Calculated properties

RPBE//rev-vdW-DF2 run on CH2NCCH/NiSi(111) with mixed Ni/Si termination (remark: the same calculation in rev-vdW-DF2 missed its lab check on binding energies) finished: harmonic free energy of adsorption at 10 Pa (200 °C) = -1.01 eV, harmonic free energy of adsorption at 10 Pa (300 °C) = -0.70 eV, harmonic free energy of adsorption at 10 Pa (400 °C) = -0.38 eV